DFT-HSE06 run on Zr3Al3C5 (space group P63/mmc), r2SCAN structure finished: mean Fermi velocity = 9.31 ×10⁵ m/s
r²SCAN + spin-orbit coupling run on LaIrGe (space group I41md), r2SCAN structure finished: mean Fermi velocity = 3.61 ×10⁵ m/s
LAK run on cubic tantalum nitride, r2SCAN lattice parameters and atomic positions (remark: the lattice has imaginary phonons at 295 K in one or more functionals) finished: mean Fermi velocity = 11.5 ×10⁵ m/s
DFT-r2SCAN run on YB6 (space group Pm-3m), r2SCAN structure finished: mean Fermi velocity = 10.9 ×10⁵ m/s
DFT-HSE06 run on sodium thallide (NaTl) (space group P63/mmc), r2SCAN lattice parameters and atomic positions finished: mean Fermi velocity = 6.13 ×10⁵ m/s
r²SCAN + spin-orbit coupling run on Be12Nb (space group I4/mmm), r2SCAN lattice parameters and atomic positions finished: mean Fermi velocity = 7.20 ×10⁵ m/s
DFT-r2SCAN run on Pt2In3 (space group P-3m1), r2SCAN structure finished: mean Fermi velocity = 11.0 ×10⁵ m/s
DFT-HSE06 run on Pd9Hf5P7 (space group Amm2), crystal structure from r2SCAN, cell edges a, c, b in order of increasing length finished: mean Fermi velocity = 3.11 ×10⁵ m/s
DFT-r2SCAN run on silver orthoborate (Ag3BO3) (space group R32), r2SCAN lattice parameters and atomic positions (remark: the lattice has imaginary phonons at 295 K in one or more functionals) finished: mean Fermi velocity = 3.60 ×10⁵ m/s
LAK run on Ir3Y5 (space group P63/mcm), r2SCAN lattice parameters and atomic positions (remark: the structure isn't fully relaxed) finished: mean Fermi velocity = 3.02 ×10⁵ m/s
DFT-HSE06 run on Pt5MgAs (space group P4/mmm), r2SCAN lattice parameters and atomic positions finished: mean Fermi velocity = 7.59 ×10⁵ m/s
r²SCAN + spin-orbit coupling run on Cu2SnTe3 (space group Imm2), r2SCAN structure, axes a < c < b (remark: without dispersion, so weakly bound layers or chains may lie too far apart; its Fermi surface is small, so slight doping could change this greatly; it has a gap, or nearly one, in some functional, so may be no metal) finished: mean Fermi velocity = 3.92 ×10⁵ m/s
DFT-PBEsol run on CuLaGe2 (space group Cmcm), after r2SCAN structural relaxation, unit cell with c < a < b finished: mean Fermi velocity = 6.28 ×10⁵ m/s
r²SCAN + spin-orbit coupling run on orthorhombic Y3Ge5, crystal structure from r2SCAN, cell edges a, c, b in order of increasing length finished: mean Fermi velocity = 4.47 ×10⁵ m/s
LAK run on Ga2PdLu (space group Cmcm), crystal structure from r2SCAN, cell edges a, c, b in order of increasing length finished: mean Fermi velocity = 7.16 ×10⁵ m/s
DFT-PBEsol run on In5CoY (space group P4/mmm), r2SCAN lattice parameters and atomic positions finished: mean Fermi velocity = 7.15 ×10⁵ m/s
LAK run on thallium monotelluride (TlTe) (space group I4/mcm), r2SCAN lattice parameters and atomic positions (remark: without dispersion, so weakly bound layers or chains may lie too far apart) finished: mean Fermi velocity = 5.77 ×10⁵ m/s
DFT-r2SCAN run on Ni2CaP2 (space group I4/mmm), r2SCAN lattice parameters and atomic positions finished: mean Fermi velocity = 5.49 ×10⁵ m/s
DFT-PBEsol run on L12 scandium trialuminide, r2SCAN lattice parameters and atomic positions finished: mean Fermi velocity = 8.82 ×10⁵ m/s
DFT-HSE06 run on Ga4Ni4Ca3 (space group I-43m), r2SCAN lattice parameters and atomic positions finished: mean Fermi velocity = 5.27 ×10⁵ m/s
DFT-r2SCAN run on 2H AlCu3 martensite, crystal structure from r2SCAN, cell edges a, c, b in order of increasing length finished: mean Fermi velocity = 10.5 ×10⁵ m/s
DFT-PBEsol run on CdPd2Ca2 (space group Immm), r2SCAN-optimized geometry with lattice parameters a < b < c finished: mean Fermi velocity = 7.39 ×10⁵ m/s
DFT-HSE06 run on Ni3Lu2Si5 (space group Ibam), after r2SCAN structural relaxation, unit cell with c < a < b finished: mean Fermi velocity = 6.68 ×10⁵ m/s
LAK run on TiP-type HfAs, r2SCAN lattice parameters and atomic positions finished: mean Fermi velocity = 5.44 ×10⁵ m/s